Calculated properties

Calculations on the (100) surface plane of monoclinic Ir₅Ru in No. 12 (thickness t = 4.4 Å) with LDA yield a mean nearest-neighbour distance of 2.591 angstrom, a distance between the top and bottom atomic planes of the slab of 2.112 angstrom and a minimum distance between any two atoms of 2.573 angstrom.

Calculations on the (110) surface plane of tetragonal NiCoSi₄ in No. 141 (thickness t = 5.7 Å) with r²SCAN yield a mean density of states in a window of roughly ±0.2 eV centred on EF of 0.543 states/eV per atom.

With PBE, we obtain for the (11-20) surface of SnGeSeTe in R3m (6.4 Å film) a mean nearest-neighbour distance of 2.665 angstrom, a distance between the top and bottom atomic planes of the slab of 4.262 angstrom and a minimum distance between any two atoms of 2.565 angstrom.

With r2SCAN+SOC, we obtain for rhombohedral Sn₂GeSi₅ in No. 160 a mean density of states in a window of roughly ±0.4 eV centred on EF of 0.042 states/eV per atom.